First-principles data

Ca-Cu compound Ca3Cu4 in #63 / r2SCAN / interband part of Im ε(ω) at a photon energy of 0.5 eV: 100 / interband part of Im ε(ω) at a photon energy of 0.75 eV: 55 / interband part of Im ε(ω) at a photon energy of 1 eV: 40 / interband part of Im ε(ω) at a photon energy of 1.25 eV: 27 / interband part of Im ε(ω) at a photon energy of 1.5 eV: 16 / interband part of Im ε(ω) at a photon energy of 2 eV: 9.0
La3MnGaS7 in P63 / r2SCAN / elastic tensor component C11: 109 GPa / elastic tensor component C12: 37.0 GPa / elastic tensor component C13: 47.2 GPa / elastic tensor component C33: 68.8 GPa / elastic tensor component C44: 36.0 GPa